| formula | symmetry | case | functional | remark | result |
|---|---|---|---|---|---|
| CsKF2 | R-3m | - | r²SCAN | without LO-TO splitting | highest zone-center phonon 247 cm-1 |
| MgB2GeO6 | R-3 | +3% biaxial strain parallel to (11-20) | r²SCAN | - | static dielectric constant 9.2 |
| delafossite PtCoO2 | - | -1.2% biaxial strain parallel to (0001) | HSE | - | volume 10.0 Å³/atom |
| SnB2TiSe6 | R-3 | - | SevenNet-l3i5 (machine-learned potential) | - | bulk modulus 35 GPa |